First-principles data

At the r2SCAN meta-GGA level, Ca2Ni3AlSi4 (calcium nickel aluminum silicide) (#115) shows a magnitude of C_Q(Al) of 3.22 MHz and a max. NQR freq. (Al) of 0.965 MHz. At the r2SCAN+rVV10 level, C9H18ClNO2 (P21) shows a magnitude of C_Q(Cl) of 5.60 MHz and a max. NQR freq. (Cl) of 2.80 MHz.